Formula	Case	Method	Remark	+5/0 CTL referenced to the VBM of amorphous InGaZnO4 [eV]
oxygen vacancy with 2 neighboring O replaced by 2 N near the interface between amorphous SiO2 and amorphous InGaZnO4 (model 2)	within non-crystalline InGaZnO4, 2.3 Å from interface no. 1	DFT-r2SCAN	one site in one model; one charge is only metastable; the glass itself may hold the carrier; involves a charge at which two N have bonded as N2 or its anion; the defect moves or rebonds away from this site; includes a wider rearrangement of the stack; an unsure charge correction; its depth differs with its charge; the same calculation in HSE06 missed its lab check	1.65